First-principles data

Pd6Cu5Ge (Immm)
functional: r2SCAN meta-GGA
palladium 4d occupation number per atom: 9.4
occupied Pd 4d band centre relative to EF: -3.18 eV
copper 3d occupation number per atom: 9.8
occupied Cu 3d band centre relative to EF: -2.27 eV
germanium 4s occupation number per atom: 1.4
occupied Ge 4s band centre relative to EF: -9.66 eV

SrLa2Te4 (Imma)
functional: r2SCAN+SOC
valence-band spin splitting Δv: 0.00 meV
VB spin-splitting coefficient α: 0.00 eV Å
conduction band spin-splitting energy: 0.00 meV
spin-splitting parameter α of the conduction band: 0.00 eV Å

La2Ru2Ir3B4 (Fmmm)
functional: r2SCAN meta-GGA
unscreened Drude plasma frequency ħω_p: 3.09 eV
lowest of the three principal unscreened plasma energies: 2.67 eV
position of the lowest plasmon resonance: 14.53 eV
total solar absorptance of an opaque surface: 49 %
luminous transmittance of a 10 nm thick film: 24 %
energy width ΔE of the hyperbolic window: 0.00 eV

TaW2Mo (Immm)
functional: r2SCAN meta-GGA
average Bader volume of Ta: 14.4 Å³
average Bader volume of W: 17.3 Å³
average Bader volume of Mo: 15.9 Å³